Simulation summary

Task: estimate the r²SCAN result for CaNbVIr$_{2}$ [I-4m2, No. 119].
Answer: magnitude of e²qQ/h at the Nb site 82.9 MHz, highest pure quadrupole resonance frequency of niobium 13.8 MHz, V$_{zz}$(V) 3.34 ×10²¹ V/m², vanadium electric field gradient (EFG) asymmetry parameter 0.00, magnitude of e²qQ/h at the V site 4.20 MHz and highest pure quadrupole resonance frequency of vanadium 0.900 MHz

Task: estimate the r²SCAN shifted to the HSE06 gap result for La3SbO7 [P-1].
Answer: refractive index in the long-wavelength limit 1.97, high-frequency dielectric constant 3.88, real refractive index (589 nm) 2.01, static electronic birefringence 0.010, birefringence Δn at 589 nm 0.011 and V$_{d}$ 39

Q: What does r²SCAN+U give for Cu$_{3}$ZnF$_{7}$ [R3m, No. 160]?
A: The resistivity × MFP, worst axis is 314 ×10⁻¹⁶ Ω m² and the charge-current spin polarization P$_{j}$ is -100 %.

Q: What does r²SCAN give for La2Pd3Si3 [Pmmn]?
A: The DOS at the Fermi level is 0.57 per eV per atom.